{"compound": "COOH adsorbed on Mo(321) precovered with 1.2 C6H6 per nm²", "system": "1.67 nm² cell", "method": "optB88-vdW//rev-vdW-DF2", "remark": "the same calculation in rev-vdW-DF2 missed its lab check on clean surfaces; the clean surface's cell may differ in width", "change in adsorption energy from the clean surface (positive if weaker) [eV]": -0.06}
{"compound": "AlI3 on the Al-terminated (110) surface of Al3Ta precovered with 15.1 F/nm²", "system": "lateral cell area: 1.4 nm²", "method": "RPBE//rev-vdW-DF2", "remark": "the same calculation in rev-vdW-DF2 missed its lab check on clean surfaces; the surface itself rearranges; the layer rearranges into a lower form than its reference; it may split as it lands; the layer has a lower arrangement that the search missed; the search may have missed a lower arrangement of the layer; may include a further rebuilding of the surface; it binds differently on the clean surface", "change in adsorption energy from the clean surface (positive if weaker) [eV]": 2.09}
{"compound": "CH3CHOH adsorbate on Ru(0001) with a preadsorbed chd density of 1.9 nm⁻²", "system": "1.59 nm² cell, chd: 1,3-cyclohexadiene", "method": "optB88-vdW//rev-vdW-DF2", "remark": "the same calculation in rev-vdW-DF2 missed its lab check on clean surfaces; the clean surface's cell may differ in width", "change in adsorption energy from the clean surface (positive if weaker) [eV]": -0.01}
{"compound": "SiH4 on Ni/Si-terminated NiSi(111) + 1.3 iPr-amd/nm² precoverage", "system": "1.54 nm² cell, iPr-amd: N,N'-diisopropylacetamidinate", "method": "RPBE//rev-vdW-DF2", "remark": "the same calculation in rev-vdW-DF2 missed its lab check on clean surfaces; an adsorbed state may be short-lived; the clean surface's cell may differ in width", "change in adsorption energy from the clean surface (positive if weaker) [eV]": 0.03}
{"compound": "MoOCl4 adsorbate on a tetragonal MoSi2(112) slab with Si termination and a pre-existing Si adlayer of 16.9 atoms/nm²", "system": "lateral cell area: 1.24 nm²", "method": "RPBE//rev-vdW-DF2", "remark": "the same calculation in rev-vdW-DF2 missed its lab check on clean surfaces; the surface itself rearranges; the layer rearranges into a lower form than its reference; it may split as it lands; the layer has a lower arrangement that the search missed", "change in adsorption energy from the clean surface (positive if weaker) [eV]": 0.59}
{"compound": "Al(CH3)2Cl* on Al-terminated RuAl(100) at a preadsorbed EtCp coverage of 2.5 nm⁻²", "system": "lateral cell area: 1.61 nm²", "method": "r²SCAN+rVV10//rev-vdW-DF2", "remark": "the same calculation in rev-vdW-DF2 missed its lab check on clean surfaces; the search may have missed a lower arrangement of the layer; the clean surface's cell may differ in width", "change in adsorption energy from the clean surface (positive if weaker) [eV]": 0.80}
{"compound": "SiHI2 on δ-Ni2Si(100) in the b < a < c setting, Ni-terminated, precovered with PF3 (2.9 nm⁻²)", "system": "lateral cell area: 1.05 nm²", "method": "RPBE//rev-vdW-DF2", "remark": "the same calculation in rev-vdW-DF2 missed its lab check on clean surfaces; the layer rearranges into a higher form than its reference, and a lower one may exist; an adsorbed state may be short-lived", "change in adsorption energy from the clean surface (positive if weaker) [eV]": 0.94}
{"compound": "Cl-precovered (10.3 atoms/nm²), Si-terminated C54-TiSi2(111) with adsorbed Ti(CH3)Cl3", "system": "lateral cell area: 1.36 nm²", "method": "r²SCAN+rVV10//rev-vdW-DF2", "remark": "the same calculation in rev-vdW-DF2 missed its lab check on clean surfaces; the surface itself rearranges; the layer rearranges into a lower form than its reference; it may split as it lands; an adsorbed state may be short-lived; the layer has a lower arrangement that the search missed; may include a further rebuilding of the surface; it binds differently on the clean surface", "change in adsorption energy from the clean surface (positive if weaker) [eV]": 0.64}
{"compound": "Ru(CO)4 adsorption on the Ru/Si-terminated CsCl-type RuSi(110) surface bearing 4.1 I per nm²", "system": "lateral cell area: 0.97 nm²", "method": "optB88-vdW//rev-vdW-DF2", "remark": "the same calculation in rev-vdW-DF2 missed its lab check on clean surfaces; it may split as it lands", "change in adsorption energy from the clean surface (positive if weaker) [eV]": 0.90}
{"compound": "CH3OH adsorbed on Rh(111) precovered with 1.3 acac per nm²", "system": "1.57 nm² cell, acac: acetylacetonate", "method": "r²SCAN+rVV10//rev-vdW-DF2", "remark": "the same calculation in rev-vdW-DF2 missed its lab check on clean surfaces; the slab's lower magnetic state isn't used; the clean surface's cell may differ in width", "change in adsorption energy from the clean surface (positive if weaker) [eV]": -0.19}
{"compound": "adsorbed MoI4 on the Si-terminated (110) surface of Mo3Si at a preadsorbed Si coverage of 17.7 atoms nm⁻²", "system": "lateral cell area: 1.35 nm²", "method": "r²SCAN+rVV10//rev-vdW-DF2", "remark": "the same calculation in rev-vdW-DF2 missed its lab check on clean surfaces; the surface itself rearranges; it may split as it lands; the search may have missed a lower arrangement of the layer", "change in adsorption energy from the clean surface (positive if weaker) [eV]": 0.65}
{"compound": "SiHI2 at Si-terminated WSi2(112) (tetragonal polymorph) precovered by 4.8 CH3 per nm²", "system": "lateral cell area: 1.24 nm²", "method": "RPBE//rev-vdW-DF2", "remark": "the same calculation in rev-vdW-DF2 missed its lab check on clean surfaces; the surface itself rearranges; the layer rearranges into a higher form than its reference, and a lower one may exist; an adsorbed state may be short-lived", "change in adsorption energy from the clean surface (positive if weaker) [eV]": 2.17}
{"compound": "SiH3N(CH3)2 adsorbed on Si-terminated PtSi(011) (axes b < a < c) precovered with 6.3 Cl per nm²", "system": "1.58 nm² cell", "method": "optB88-vdW//rev-vdW-DF2", "remark": "the same calculation in rev-vdW-DF2 missed its lab check on clean surfaces; it binds differently on the clean surface", "change in adsorption energy from the clean surface (positive if weaker) [eV]": 0.94}
{"compound": "OH on Ir(111) in the presence of preadsorbed acac (1.9 ligands/nm²)", "system": "1.61 nm² cell, acac: acetylacetonate", "method": "rev-vdW-DF2", "remark": "this method missed its lab check on clean surfaces; the clean surface's cell may differ in width", "change in adsorption energy from the clean surface (positive if weaker) [eV]": -0.18}
{"compound": "SiCl4 adsorbate on Co/Si-terminated CoSi(100) with a preadsorbed Me-amd density of 3.2 nm⁻²", "system": "1.56 nm² cell, Me-amd: N,N'-dimethylacetamidinate", "method": "r²SCAN+rVV10//rev-vdW-DF2", "remark": "the same calculation in rev-vdW-DF2 missed its lab check on clean surfaces; the layer has a lower arrangement that the search missed; the slab's lower magnetic state isn't used; the clean surface's cell may differ in width; it binds differently on the clean surface", "change in adsorption energy from the clean surface (positive if weaker) [eV]": 0.22}
{"compound": "Cu(dmap)2 adsorbed on Al-terminated θ-CuAl2(001) precovered with 21.9 Cu per nm²", "system": "1.83 nm² cell, dmap: 1-dimethylamino-2-propoxide", "method": "optB88-vdW//rev-vdW-DF2", "remark": "the same calculation in rev-vdW-DF2 missed its lab check on clean surfaces; the surface itself rearranges; a bond is so stretched that an adsorbate may be little more than its pieces; the layer has a lower arrangement that the search missed; the layer is metastable; the clean surface was searched harder than the layer", "change in adsorption energy from the clean surface (positive if weaker) [eV]": 0.64}
{"compound": "TiI4 adsorbed on Al-terminated Al3Ti(110) precovered with 3.6 CH3CH(CH2)CH3 per nm²", "system": "1.4 nm² cell", "method": "r²SCAN+rVV10//rev-vdW-DF2", "remark": "the same calculation in rev-vdW-DF2 missed its lab check on clean surfaces; it may split as it lands; may include the slab's own magnetism; it binds differently on the clean surface", "change in adsorption energy from the clean surface (positive if weaker) [eV]": 1.86}
{"compound": "SiH2I adsorbed on the CH3O-precovered Si-terminated NbSi2(10-12) surface (7.8 CH3O/nm²)", "system": "lateral cell area: 1.53 nm²", "method": "optB88-vdW//rev-vdW-DF2", "remark": "the same calculation in rev-vdW-DF2 missed its lab check on clean surfaces; the surface itself rearranges; the layer rearranges into a higher form than its reference, and a lower one may exist; an adsorbed state may be short-lived; a bond is so stretched that an adsorbate may be little more than its pieces; the clean surface was searched harder than the layer", "change in adsorption energy from the clean surface (positive if weaker) [eV]": 1.75}
{"compound": "HI adsorbed on Si-terminated MnP-type RhSi(011) (axes b < a < c) precovered with 8.8 I per nm²", "system": "1.58 nm² cell", "method": "r²SCAN+rVV10//rev-vdW-DF2", "remark": "the same calculation in rev-vdW-DF2 missed its lab check on clean surfaces; an adsorbed state may be short-lived; it binds differently on the clean surface", "change in adsorption energy from the clean surface (positive if weaker) [eV]": 0.16}
{"compound": "AlH(CH3) on aluminum-terminated γ-TiAl(110) with a pre-existing fluorine coverage of 17.5 atoms per nm²", "system": "lateral cell area: 1.37 nm²", "method": "optB88-vdW//rev-vdW-DF2", "remark": "the same calculation in rev-vdW-DF2 missed its lab check on clean surfaces; the surface itself rearranges; the layer rearranges into a lower form than its reference; the search may have missed a lower arrangement of the layer; may include a further rebuilding of the surface; it binds differently on the clean surface", "change in adsorption energy from the clean surface (positive if weaker) [eV]": 0.28}
{"compound": "NiCl2 adsorbed on Si-terminated NiSi2(111) precovered with 6.1 I per nm²", "system": "1.15 nm² cell", "method": "r²SCAN+rVV10//rev-vdW-DF2", "remark": "the same calculation in rev-vdW-DF2 missed its lab check on clean surfaces; a bond is so stretched that an adsorbate may be little more than its pieces; it may split as it lands", "change in adsorption energy from the clean surface (positive if weaker) [eV]": 0.07}
{"compound": "atomic Cl adsorbed on Si-terminated CoSi2(111) precovered with 3.4 (EtCp) per nm²", "system": "1.49 nm² cell", "method": "RPBE//rev-vdW-DF2", "remark": "the same calculation in rev-vdW-DF2 missed its lab check on clean surfaces; the layer rearranges into a lower form than its reference; the clean surface's cell may differ in width", "change in adsorption energy from the clean surface (positive if weaker) [eV]": 0.70}
{"compound": "dmap adsorbed on Al/Ni-terminated NiAl(110) precovered with 2.4 dmap per nm²", "system": "1.64 nm² cell, dmap: 1-dimethylamino-2-propoxide", "method": "rev-vdW-DF2", "remark": "this method missed its lab check on clean surfaces; the layer rearranges into a higher form than its reference, and a lower one may exist; the layer has a lower arrangement that the search missed; the clean surface's cell may differ in width", "change in adsorption energy from the clean surface (positive if weaker) [eV]": 1.21}